{"compound": "cubic tungsten (W)", "space_group": "No. 223", "system": "palladium impurity atoms dissolved", "method": "DFT (r2SCAN)", "remark": "this method missed its lab check on differences between solutes", "equilibrium activation energy of diffusion by vacancies, from its most stable site [eV]": 6.76}
{"compound": "cubic silver (Ag)", "space_group": "No. 225", "system": "sodium impurity atoms dissolved", "method": "PBEsol on r²SCAN geometries", "remark": "the same calculation in r2SCAN missed its lab check on differences between solutes", "equilibrium activation energy of diffusion by vacancies, from its most stable site [eV]": 1.55}